Calculated properties

crystal; case; method; remark; result
bare Cu(100); "reaction Ru(tmm)(CO)3 → Ru(tmm)(CO)2* + CO* (Ru(tmm)(CO)3 = tricarbonyl(trimethylenemethane)ruthenium) at a full inhibitor layer of aniline (bound by aniline → C6H6N* + ½ H2; 3.9 per nm²), less one molecule per cell,, 1.01 nm² cell, gas at 10 Pa"; transition-state theory on r²SCAN+rVV10; "not checked against measurements; from a constrained structure, not a true saddle; the inhibitors move aside, over an unknown barrier; the top may be a constrained point on the way into the layer; with estimated vibrations"; "Arrhenius activation energy of the reaction from the adsorbed state (250 °C) 0.46 eV; log10 of the prefactor of the reaction from the adsorbed state in s⁻¹ (250 °C) 12.1; log10 of the rate constant of the reaction from the adsorbed state in s⁻¹ (250 °C) 7.6; log10 of the reverse rate constant in s⁻¹ (250 °C) 10.9; log10 of the forward rate per site in s⁻¹, ignoring the reverse reaction (250 °C) -0.5"
bare TiN(100); "reaction MoCl5 → MoCl4* + Cl* at a full inhibitor layer of octylphosphonic acid (bound by OctPO3H2 → PC8H18O3* + ½ H2; 5.0 per nm²), less one molecule per cell,, 1.78 nm² cell, gas at 10 Pa"; transition-state theory on r²SCAN+rVV10; "not checked against measurements; an unconfirmed saddle; each molecule is taken to wait as the bound ion; the adsorbed precursor is ionized, so this holds only at about one per cell; with estimated vibrations"; "Arrhenius activation energy of the reaction from the adsorbed state (400 °C) 0.31 eV; log10 of the prefactor of the reaction from the adsorbed state in s⁻¹ (400 °C) 10.8; log10 of the rate constant of the reaction from the adsorbed state in s⁻¹ (400 °C) 8.5; log10 of the forward rate per site in s⁻¹, ignoring the reverse reaction (400 °C) 4.1"
amorphous SiO2 with 4.1 OH per nm²; "reaction O-[C10H23Si]* + HfCl4 → O-HfCl3* + [C10H23Si]Cl at a full inhibitor layer of (dimethylamino)dimethyl(octyl)silane (bound by SiMe2(nOct)(NMe2) + H* → SiC10H23* + C2H7N; 2.8 per nm²), less one molecule per cell,, 1.45 nm² cell, gas at 10 Pa"; transition-state theory on ωB97M-V//r²SCAN+rVV10; "not checked against measurements; an unconfirmed saddle; one patch of a glass that a learned potential made; the reference layer relaxed to a lower form; the separated products may be too high; the slab has a lower form; with estimated vibrations"; "log10 of the net rate per site in s⁻¹, ignoring competing reactions (150 °C) -11.9; log10 of the net rate per site in s⁻¹, ignoring competing reactions (250 °C) -9.7; log10 of the net rate per site in s⁻¹, ignoring competing reactions (350 °C) -8.2"
bare W(110); "reaction Y(MeCp)3 → C18H20Y* + H* (by C-H scission; Y(MeCp)3 = tris(methylcyclopentadienyl)yttrium) at a full inhibitor layer of aniline (bound by aniline → C6H6N* + ½ H2; 2.7 per nm²), 1.48 nm² cell, gas at 10 Pa"; transition-state theory on optB88-vdW//r²SCAN+rVV10; "not checked against measurements; the inhibitors move aside, over an unknown barrier; with estimated vibrations"; "Arrhenius activation energy of the reaction from the adsorbed state (250 °C) 0.96 eV; log10 of the rate constant of the reaction from the adsorbed state in s⁻¹ (250 °C) 2.2; log10 of the reverse rate constant in s⁻¹ (250 °C) 7.6; log10 of the reaction probability per collision (250 °C) -5.3"